SCAN gives hexagonal Al5Mn (space group P-62m, hexagonal) ((0001) biaxial strain, ε = +1.5%) a V/N of 14.3 Å³ per atom.
HSE predicts that W2TiMoS8 (space group Pmm2) (remark: doubtful: it includes the strain energy of another functional's geometry) has a ΔE_f of -0.96 eV/atom.
PBEsol+SOC gives orthorhombic Pt8MoCrV2 (space group Fmmm, orthorhombic) (remark: not the ground state) a magnetic moment per atom of 0.12 μ_B/atom.
optB86b-vdW gives monoclinic Nb2Ba2O7 (space group C2/m, monoclinic) a calculated smallest valence-to-conduction band gap at the same k-point of 4.332 eV.